DFT results

tetragonal Lu2Cu2In in #127 by BEEF-vdW (remark: doubtful: it includes the strain energy of another functional's geometry) => ΔEf -0.34 eV per atom